Computed values

* HfZrO4 (Pc), Sc on Hf's site next to Si on Hf's site, polar orthorhombic phase, Hf and Zr in alternate (001) planes, charge -1, atom: Sc with 6 O at 2.06 to 2.23 Å, part of the defect: PBEsol ΔSCF on r²SCAN geometries (remark: such values missed their lab check, which had only other elements) Sc 2p core-level binding energy shift relative to substitutional Sc on the Hf site in charge state -1 -0.11 eV
* wurtzite gallium nitride (P6_3mc), Sc_Ga–F_i complex, charge -1, atom: Sc with 1 F at 1.97 Å and 4 N at 2.09 to 2.15 Å, part of the defect: HSE06 ΔSCF on r²SCAN geometries (remark: such values missed their lab check, which had only other elements) Sc 2p core-level binding energy shift relative to substitutional Sc on the Ga site in charge state 0 -0.30 eV